First-principles data

UIn3 (Pm-3m), Ga substituting for In, 1 in 24; rVV10; density of states within about 0.4 eV of the Fermi level: 1.050 states/eV per atom; net spin moment of the cell: 0.000 μB
BiPdSe (P2_13, No. 198), Ni incorporated on the Pd sublattice (Ni_Pd), sublattice concentration 1/8; BEEF-vdW; density of states within about 0.4 eV of the Fermi level: 0.429 states/eV per atom
W4TaZr (P6_3mc, No. 186); LDA (VWN); density of states within about 0.4 eV of the Fermi level: 0.656 states/eV per atom
tantalum triselenide (P2_1/m, No. 11), Au incorporated on the Ta sublattice (Au_Ta) (site 1 of 2), sublattice concentration 1/12; HISS; density of states within about 0.4 eV of the Fermi level: 0.143 states/eV per atom
Cu3RhMg4 (P4/mmm, No. 123), neutral antisite Rh on the Cu sublattice (Rh_Cu) (site 1 of 3), periodic cell with 32 atoms; DFT (PBEsol); density of states within about 0.4 eV of the Fermi level: 0.393 states/eV per atom
ZrAgCu (P-6m2), neutral Zr-on-Ag antisite, 36-atom cell; HISS; density of states within about 0.4 eV of the Fermi level: 0.567 states/eV per atom
alpha-titanium; DFT (PBEsol); density of states within about 0.4 eV of the Fermi level: 1.317 states/eV per atom
CuIrMg4 (P4/mmm, No. 123); optB88-vdW; density of states within about 0.4 eV of the Fermi level: 0.273 states/eV per atom
Ti5Ge3 (P63/mcm); r2SCAN+rVV10; density of states within about 0.4 eV of the Fermi level: 0.663 states/eV per atom
Fe2La2GeSi (P4mm, No. 99), neutral antisite Ge on the Si sublattice (Ge_Si), periodic cell with 24 atoms; DFT (PBEsol); density of states within about 0.4 eV of the Fermi level: 0.933 states/eV per atom
Al3CuMg3Ge2 (P31m, No. 157), Sb incorporated on the Ge sublattice (Sb_Ge), sublattice concentration 1/6; HISS; density of states within about 0.4 eV of the Fermi level: 0.217 states/eV per atom
Ni3Cu (Pmm2), Co substituting for Ni (site 1 of 3), 1 in 24; r2SCAN meta-GGA; density of states within about 0.4 eV of the Fermi level: 1.092 states/eV per atom; spin polarisation near the Fermi level: -70.28 %; net spin moment of the cell: 16.52 μB; largest spin moment on one atom: 2.069 μB
GaPdHf4 (P4/mcc, No. 124), Ni incorporated on the Pd sublattice (Ni_Pd), sublattice concentration 1/4; r2SCAN meta-GGA; density of states within about 0.4 eV of the Fermi level: 0.984 states/eV per atom
ZnFe4W (F-43m, No. 216); vdW-DF; density of states within about 0.4 eV of the Fermi level: 0.862 states/eV per atom; spin polarisation near the Fermi level: -5.09 %; largest spin moment on one atom: 1.779 μB
Ni4SrO8 (R-3m, No. 166); DFT (PBEsol) (remark: doubtful: the moment doesn't fit the electron count, so bands are partly filled on this k-mesh); density of states within about 0.4 eV of the Fermi level: 0.646 states/eV per atom; spin polarisation near the Fermi level: 45.57 %; largest spin moment on one atom: 0.990 μB
NiTi3S6 (R-3, No. 148); r2SCAN meta-GGA; density of states within about 0.4 eV of the Fermi level: 0.437 states/eV per atom
Pt2B (P6_3/mmc, No. 194), Cd incorporated on the Pt sublattice (Cd_Pt), sublattice concentration 1/16; DFT (PBEsol); density of states within about 0.4 eV of the Fermi level: 0.435 states/eV per atom
Fe2Cu2Sr3As4 (P-3m1, No. 164), neutral antisite Fe on the Cu sublattice (Fe_Cu), periodic cell with 33 atoms; r2SCAN meta-GGA (remark: doubtful: the run may have ended in a false, metastable or unconverged electronic or spin state); density of states within about 0.4 eV of the Fermi level: 0.409 states/eV per atom; spin polarisation near the Fermi level: -35.55 %
Pt3MnY2Si4 (P-4m2, No. 115), Mg incorporated on the Mn sublattice (Mg_Mn), sublattice concentration 1/4; r2SCAN meta-GGA; density of states within about 0.4 eV of the Fermi level: 0.352 states/eV per atom; spin polarisation near the Fermi level: 2.37 %; net spin moment of the cell: 10.62 μB; largest spin moment on one atom: 3.694 μB
SrMg6Al2 (P4/mmm); HSE12; density of states within about 0.4 eV of the Fermi level: 0.299 states/eV per atom
YCuAl2 (C2/m), Ta substituting for Y (20-fold site), 1 in 9; mBEEF; density of states within about 0.4 eV of the Fermi level: 0.468 states/eV per atom
Pt3Rh8 (C2/m, No. 12); r2SCAN meta-GGA; density of states within about 0.4 eV of the Fermi level: 1.465 states/eV per atom
BaAg2GaSn (P4/nmm), Mg substituting for Sn, 25% Mg; r2SCAN meta-GGA (remark: doubtful); density of states within about 0.4 eV of the Fermi level: 0.453 states/eV per atom
Sc3ZnMg5As6 (R3, No. 146); DFT (PBEsol); density of states within about 0.4 eV of the Fermi level: 0.433 states/eV per atom
Au8Ni4Ca (C2/m, No. 12); HLE17; density of states within about 0.4 eV of the Fermi level: 0.604 states/eV per atom
AlCu2Ti (Fm-3m, No. 225), Re incorporated on the Cu sublattice (Re_Cu), 25% Re doping; r2SCAN meta-GGA; density of states within about 0.4 eV of the Fermi level: 0.496 states/eV per atom
AlCuCaBa (R3m, No. 160), neutral vacant Cu site (Va_Cu), periodic cell with 28 atoms; TM; density of states within about 0.4 eV of the Fermi level: 0.961 states/eV per atom
GeSi6C (Amm2, No. 38); GFN1-xTB (tight binding); density of states within about 0.4 eV of the Fermi level: 0.177 states/eV per atom
HfTiAsP (P-3m1), Sb substituting for As, 1 in 8; HISS; density of states within about 0.4 eV of the Fermi level: 0.232 states/eV per atom
Ga3Ca5 (Fmmm, No. 69), neutral vacant Ca site (Va_Ca) (site 1 of 3), periodic cell with 32 atoms; r2SCAN meta-GGA (remark: doubtful: the average over energy may be far from the value at the Fermi level itself, and can even change the other way); density of states within about 0.4 eV of the Fermi level: 0.738 states/eV per atom
Nb4Ta3N7 (I4/mmm, No. 139); r2SCAN meta-GGA; density of states within about 0.4 eV of the Fermi level: 0.416 states/eV per atom
Hf3Ge2 (P4/mbm, No. 127), Ta incorporated on the Hf sublattice (Ta_Hf) (6-fold site), 8.33% Ta doping; HSE06 hybrid DFT; density of states within about 0.4 eV of the Fermi level: 0.431 states/eV per atom